First-principles data

amorphous In-Ga-Zn oxide (In:Ga:Zn = 1:2:1), In atom (neighbours O at 2.09, 2.09, 2.11, 2.19 and 2.24 Å; nearest metal Zn at 3.09 Å; 2.74 Å from the defect) at interstitial H (charge 0; as unbonded H; nearest metals Zn at 2.3 Å, Ga at 2.5 Å, Zn at 2.7 Å, Ga at 2.7 Å and In at 2.7 Å) / r2SCAN meta-GGA (remark: a learned potential made the glass; this form is never the stable one in HSE06) / s-like net spin within the atom's PAW radius: -0.003 electrons / p-electron spin moment of the atom within its PAW sphere: -0.003 electrons / d-projected spin population within the atomic PAW sphere: 0.000 electrons
Nb [No. 229], neutral single vacancy / r²SCAN+rVV10 on rescaled r²SCAN geometries (remark: not checked against measurements) / E$_{form}$: 2.96 eV; vs measured: Nb (Im-3m): vacancy formation energy = 2.6 eV (monovacancy formation enthalpy, positron annihilation)
reaction Al(CH3)3* → Al(CH3)2* + CH3* on Al/Ni-terminated NiAl(110) precovered with 7.5 Cl per nm², 0.94 nm² cell / optB88-vdW//rev-vdW-DF2 (remark: the same calculation in rev-vdW-DF2 missed its lab check on clean surfaces' barriers; it binds differently on the clean surface) / change in apparent activation energy relative to the clean surface, both measured from the gas phase: 0.77 eV
two-atom system of uncharged K and Ga in free space, lowest electronic state found, head-on collision, by centre-of-mass energy / scalar-relativistic LDA (remark: not checked against measurements) / minimum internuclear distance at a collision energy of 1000 eV: 0.517 angstrom / minimum internuclear distance at a collision energy of 3000 eV: 0.3463 angstrom
beta-Ga$_{2}$O$_{3}$, N–N defect pair (N$_\text{O}$–N$_\text{O}$), charge -1, spin 1/2, on the O site with 3 Ga at a mean 1.87 Å and the O site with 3 Ga at a mean 1.87 Å, about C2h symmetry / DD-PBE0 on HSE06 geometries (remark: this charge is never the stable one) / total spin population on the Ga atoms: -0.01 electrons / total spin population on the N atoms: 0.97 electrons / total spin population on the O atoms: 0.04 electrons
a single Al adatom at an A step (with a square microfacet), with Ge in every second site of its edge, of Al(111) / transition-state theory on PBEsol with r²SCAN+rVV10's prefactor (remark: the same calculation in r2SCAN+rVV10 missed its lab check on barriers; the adatom is metastable, as it's lower once it enters or rearranges the surface; the added element's arrangement is assumed) / hop frequency per pathway along the bottom of the step at 25 °C: 2e+06 s⁻¹ / hop frequency per pathway along the bottom of the step at 100 °C: 4e+07 s⁻¹ / hop frequency per pathway along the bottom of the step at 250 °C: 1.2e+09 s⁻¹ / hop frequency per pathway along the bottom of the step at 400 °C: 8.1e+09 s⁻¹
the gas-phase dissociative electron attachment e⁻ + Br2 → Br⁻ + Br, parent molecule: bromine / B2GP-PLYP-D3(BJ)//ωB97X-D3(BJ) (remark: not checked against measurements) / thermochemical reaction threshold ΔE(0 K): -1.44 eV
amorphous multicomponent oxide with In, Ga and Zn cations in a mole ratio of 3:1:2, O atom (bonded to 3 In and 1 Zn; 3.20 Å from the defect) at an O vacancy (charge +2; the missing O was bonded to 1 In and 2 Zn; nearest metals Zn at 2.2 Å, In at 2.6 Å, Zn at 2.9 Å, Zn at 3.2 Å and In at 3.2 Å) / HSE06 on r²SCAN geometries (remark: such values missed their lab check; a learned potential made the glass) / ¹⁷O C_Q: 3.07 MHz
Mo(110)-(2×1)-O (θ = 1/2, 3-fold hollow sites), N atom (in C8H24N4Ta; bonded to 2 C and Ta, and to Mo of the surface) of reacted Ta(NMe2)5 (split into C8H24N4Ta (on Mo and O) and C2H6N (on Mo)), coverage 0.89 per nm² / PBEsol ΔSCF on r²SCAN+rVV10 geometries (remark: not checked against measurements; other products may be lower) / N 1s binding energy shift relative to the average over inequivalent N atoms bonded to 2 C and Ta in gas-phase Ta(NMe2)5, with the work function of the adsorbate-free surface added: 0.98 eV
fcc Ir [Fm-3m], Rh on Ir's site / DFT (PBEsol) (remark: this method missed its lab check) / ΔE$_{f}$ at a hydrostatic volume change ΔV/V$_{0}$ = -1.5%: -22 meV / ΔE$_{f}$ at a hydrostatic volume change ΔV/V$_{0}$ = +1.5%: 19 meV / E$_{f}$(ε) − E$_{f}$(0) for biaxial strain ε = -2% in the (111) plane: -56 meV / E$_{f}$(ε) − E$_{f}$(0) for biaxial strain ε = +2% in the (111) plane: 29 meV / change in defect formation energy at -1% strain under uniaxial stress along [100]: -7 meV / change in defect formation energy at +1% strain under uniaxial stress along [100]: 5 meV
surface reaction Al(CH$_{3}$CH(CH$_{2}$)CH$_{3}$)2I(ads) → Al(CH$_{3}$CH(CH$_{2}$)CH$_{3}$)2(ads) + I(ads) on Al$_{3}$Sc(111) with mixed Al/Sc termination / RPBE//rev-vdW-DF2 (remark: this method puts whole depositions too far uphill; an adsorbate has partly split) / reaction energy at infinite separation of the adsorbed species: -0.35 eV
MgO:Be (rock salt, 1 Be_Mg in 16 f.u.), (001) film clamped to the lattice of NbN, space group Cm, pseudocubic axes a ≤ b / DFT (PBEsol) (remark: not checked against measurements; includes local shifts around the defects) / average a-axis polar displacement of magnesium atoms: 0.029 angstrom / average Mg polar off-centering along b: 0.029 angstrom / mean Mg polar displacement along the c axis: 0.012 angstrom / ionic polarization calculated from formal charges: 13.8 μC/cm2